First-principles data

compound & system & method & remark & result \\
\hline
fluorinated β-Ga2O3(010), with 11.6 F per nm² & ligand transfer F* + SiCl2(CH3)2 → Cl* + SiFCl(CH3)2, which hands Cl to a top Ga atom (originally bonded to 3 F and 2 O), 1.37 nm² cell & r2SCAN+rVV10 & this method missed its lab check on barriers; the surface is metastable, as it has a lower form & reaction barrier with respect to the adsorbed reactant 0.17 eV; E_TS relative to the separated reactants -0.80 eV; barrier for the reverse step, starting from the adsorbed products 0.42 eV \\
hydroxylated monoclinic-phase HfO2 (-111), OH site density 2.3 per nm² terminal plus 2.3 per nm² bridging & reaction O-Hf(OtBu)3* + H2O → O-Hf(OH)(OtBu)2* + tBuOH (co-reactant's ligand exchange; following O-H* + Hf(OtBu)4 → O-Hf(OtBu)3* + tBuOH; the grafted Hf is bonded to two O of the surface), periodic surface cell, 1.31 nm² & ωB97M-V//r2SCAN+rVV10 & r2SCAN+rVV10 missed its lab check on barriers; a higher saddle may lie on the way; the barrier may be largely the molecule's release from another site; the saddle may be that of another motion & activation energy with respect to the adsorbed reactant 1.43 eV; TS energy vs. separated reactants 0.08 eV; ΔE‡_rev (adsorbed products) 1.56 eV \\
amorphous SiO2 with 1.4 free OH per nm² & etch step (*O)Si(OH)3 + H2O(g) + H2O(g) → *OH + H2O(g) + Si(OH)4(g) (H2O breaking the last Si-O back bond, with a second H2O as the proton's relay; once the site has reacted with 2 H2O), at the Si that starts bonded to O at 1.62, O at 1.63, O at 1.63 and O at 1.64 Å, whose 1.64 Å bond breaks, 1.45 nm² cell & RPBE//r2SCAN+rVV10 & r2SCAN+rVV10 missed its lab check on barriers; a higher saddle may lie on the way; one patch of a glass that a learned potential made; one site of one small amorphous model; the barrier may be largely the molecule's release from another site; the surface is metastable, as it has a lower form & reaction barrier measured from the adsorbed initial state 2.05 eV; E_TS (relative to separated reactants) 0.84 eV; ΔE‡_rev (adsorbed products → TS) 1.10 eV; overall activation energy (maximum energy rise from any state to any later state, desorption included) 2.05 eV \\
Si(110), with one H on each top Si atom & etch step (*Si)(*SiH)SiBr2 + HBr(g) → (*SiH)SiBr3 + *SiH (HBr breaking the Si-Si back bond; once the site has reacted with 1 HBr), 1.25 nm² cell & r2SCAN+rVV10 & this method missed its lab check on barriers; a lower path may exist & reaction barrier measured from the adsorbed initial state 1.84 eV; E_TS (relative to separated reactants) 1.57 eV; activation energy of the reverse reaction 3.75 eV \\